Simulation summary

dissociation of adsorbed SiH3Cl into adsorbed SiH2Cl and adsorbed H on the Si-terminated (011) surface of MnP-type RhSi (b < a < c setting) precovered with 8.8 Cl per nm², supercell area of 1.58 nm²; harmonic transition-state theory on rev-vdW-DF2 (remark: this method missed its lab check on clean surfaces' barriers); 200 °C forward rate constant, log10(k/s⁻¹) 5.4; 300 °C forward rate constant, log10(k/s⁻¹) 6.3; 400 °C forward rate constant, log10(k/s⁻¹) 7.0; log10 of the reactive sticking coefficient at 300 °C, neglecting site blocking by the layer -7.0
otherwise clean GaAs(001)-c(4×4)α, reaction CH3* + H* → CH4(g) (recombinative desorption) at the two atoms of one dimer (Ga-CH3 and As-H), the dimer is the middle one of its block, 1.28 nm² cell; rev-vdW-DF2//r2SCAN+rVV10 (remark: r2SCAN+rVV10 missed its lab check on barriers; the surface rearranged as it relaxed); E_act 1.39 eV; Ea,rev (from adsorbed products) 1.91 eV
Sn at the Σ9 (114)[1-10] symmetric tilt grain boundary in fcc Ir, one solute atom per 1.25 nm²; r2SCAN (remark: not checked against measurements; the parted cell's thin grains changed as it relaxed); solute energy at the most stable free-surface site on either side of the fracture, relative to substitutional solution in bulk Ir (negative = segregates) -2.99 eV
the first transition state in the aqueous cleavage of the Sn-O bond of Sn(OH)3-OSn(OH)3 (a cluster model of SnO2) by H3PO4, 4 further explicit waters, etchant at 1 mol/L, a path on which the metal first binds the new group; at this point: Sn-O forms; ωB97M-V/SMD//B3LYP-D4; Wiberg bond order (WBO) of the tin–oxygen bond to the leaving group 0.52; partial charge on the central Sn from IAO population analysis 1.98 e; partial charge on the leaving oxygen from intrinsic atomic orbital analysis -0.85 e; Wiberg bond order (WBO) of the forming tin–oxygen bond 0.07
wurtzite Al0.67Sc0.33N with 2.08% Zn and 2.08% Hf on the cation sublattice, zero stress, one Al30Sc16HfZnN48 SQS supercell, coherent switching path through the planar layered-hexagonal structure; r2SCAN+rVV10; V/N_cation at the transition state 22.23 Å³; transition-state c/a ratio 1.291; calculated VBM–CBM gap (at the transition state) 2.1 eV
the gas-phase ligand exchange NbH2Cl3 + SiH4 → NbH3Cl2 + SiH3Cl; transition-state theory with Eckart tunneling on r2SCAN-D4//ωB97X-D3(BJ) (remark: not checked against measurements; a lower saddle may exist); log10 rate constant (cm3 molecule-1 s-1, 100 °C, high-P limit) -24.8; log10 rate constant (cm3 molecule-1 s-1, 200 °C, high-P limit) -22.5; log10 rate constant (cm3 molecule-1 s-1, 300 °C, high-P limit) -21.0; log10 rate constant (cm3 molecule-1 s-1, 400 °C, high-P limit) -19.9
O interstitial near the SiO2/Si3N4 interface, 3.0 Å inside a-SiO2 from interface 1, Si coordination number 2 (q = 0) and 2 (q = -2); HSE06 (remark: one site in one model; a metastable level; the defect moves or rebonds away from this site; its depth differs with its charge; this method missed its lab check; includes rebonding); mass-weighted displacement ΔQ between charge states 0 and -1 18.0 amu^½ Å
NH3-aided aqueous reaction of water with the SiGe model cluster GeH2(OH)-SiH3 that breaks the Ge–Si bond, explicit solvation by 3 extra waters, 1 molar etchant, direct channel, not via an adduct; B3LYP-D4/C-PCM (remark: this method missed its lab check; ωB97M-V's barriers for Ge and SiGe are far above those from measured etch rates); free energy rise between the two structures that determine the ωB97M-V barrier (25 °C) 136.3 kJ/mol
first-order saddle point on the gas-phase protolysis pathway from SiHCl(OCH3)2 + CH3OH to SiH(OCH3)3 + HCl, on the singlet potential energy surface; ωB97X-D3(BJ); unsigned imaginary frequency νi 98 cm⁻¹; net Hirshfeld charge on the first reactant moiety -0.28 e
H interstitial at the SiO2/Si0.5Ge0.5(001) interface (Si0.5Ge0.5 strained to Si), 0.9 Å into the amorphous SiO2 from interface 2, bonded to 1 O at charge +1, bonded to 1 Si at charge -1, Fermi level at the VBM of Si0.5Ge0.5, against H2 molecules; HSE06 (remark: one site in one model; not checked against measurements); ΔEf, charge state +1 1.02 eV; ΔEf, charge state -1 1.72 eV
GaAlAs2 (P-4m2) with Be on 6.25% of the Al sites (6.8×10²⁰ cm⁻³), ordered alloy, periodic array of neutral dopants, at the undoped r2SCAN lattice, no spin-orbit coupling; LAK on r2SCAN geometries (remark: the same calculation in HSE06 missed its lab check); absorption-edge blueshift of the pristine host in the rigid-band approximation (RBA) at equivalent hole doping 0.220 eV; rigid-band optical mass of the undoped host at the same hole density 0.498 m₀; rigid-band unscreened plasma energy of the pristine host at equal hole density 1.38 eV
rhombohedral lanthanum aluminate, interstitial argon atom, in the most stable geometry along its diffusion pathway; r2SCAN (remark: rough, as the host's stress is far from linear; a rival form or path lies close; not checked against measurements); relaxation volume ΔV_rel of the 0 charge state 28.4 Å³